Calculated properties

When a (001)-oriented surface of AgSnMnTe3 [No. 11] (9.3 Å film) is calculated with DFT (r2SCAN), the WF is 4.92 eV.

When a (11-20)-oriented surface of SrAl [No. 166] (4.5 Å film) is calculated with r2SCAN+rVV10, the WF is 2.92 eV.

When a (110)-oriented surface of IrAu8 [No. 139] (6.1 Å film) is calculated with DFT (LDA), the WF is 5.07 eV.

We ran DFT-PBEsol on the (001) surface of CaPd4P2 [P42/mnm] (9.2 Å film) and found that its WF is 4.26 eV.

When a (11-20)-oriented surface of CaPtAs [No. 187] (8.4 Å film) is calculated with DFT-PBEsol, the WF is 4.09 eV.

When the (0001) surface of CaMg3Cu3 [P63/m] (8.4 Å film) is calculated with DFT-PBEsol, the WF is 3.53 eV.

When a (10-11) film of Pt2B (about 10 Å thick) is calculated with hybrid DFT (HSE06), the WF is 5.15 eV.

We ran N12 on a sheet of V2Sn2S3Se5 (remark: doubtful) and found that its WF is 5.55 eV.

When a (100)-oriented surface of Hf4AlP [No. 97] (6.5 Å film) is calculated with DFT (r2SCAN), the WF is 3.13 eV.

When the (110) surface of Pd3CuIn2 [P4/mmm] (4.6 Å film) is calculated with r2SCAN+SOC (remark: doubtful), the WF is 4.54 eV.

We ran DFT-PBEsol on a (001)-oriented surface of AuSn2 [No. 15] (10.7 Å film) and found that its WF is 4.37 eV.

When a (101)-oriented surface of La4YGa5 [No. 123] (14.4 Å film) is calculated with hybrid DFT (HSE06), the WF is 3.27 eV.

When a thin (001)-oriented layer of VW (about 9 Å thick ({110} on the underlying cubic axes), with Cr for the outermost V) is calculated with DFT-PBEsol, the WF is 4.77 eV.

We ran DFT-PBEsol on the (11-20) surface of Au5In2Sb2 [P-3m1] (6.1 Å film) (remark: doubtful: the cell's symmetry or starting geometry may have kept it from a lower structure) and found that its WF is 4.70 eV.

When a (110)-oriented surface of TaAl [No. 141] (11.1 Å film) is calculated with DFT-PBEsol, the WF is 4.13 eV.

When the (10-11) surface of RhPd4 [R-3m] (7.1 Å film) is calculated with rev-vdW-DF2, the WF is 5.08 eV.